According to HSE06, a N–Sn defect pair (N<sub>O</sub>–Sn<sub>Ga</sub>) in InGaZnO<sub>4</sub> (IGZO) in P2/m (Ga and Zn ordered in rows, charge +1, spin 1/2, on the O site with 2 Ga and 2 Zn at a mean 2.03 Å, about C1 symmetry, nucleus: Ga with 4 O at 1.86 to 2.23 Å and 1 N at 1.92 Å, 1.92 Å from the atom with the most spin) (remark: the isotropic part lacks core polarization) has a gallium-69 hyperfine parameter along the principal axis of weakest coupling of -99.5 MHz, an intermediate-magnitude principal value of the ⁶⁹Ga hyperfine tensor of -101 MHz and a ⁶⁹Ga A-tensor eigenvalue of largest magnitude of -104 MHz.